DFT results

silicon (110), monolayer hydrogen-terminated (one H per top Si atom), after 4.8 H per nm² are replaced by fluorine, removal of one surface atom as SiF2(g), surface unit cell of 1.25 nm²
functional: r²SCAN+rVV10
remark: not checked against measurements; an upper bound
E_rem, lowest value among the sites found, any ligands sourced from the surface: 4.60 eV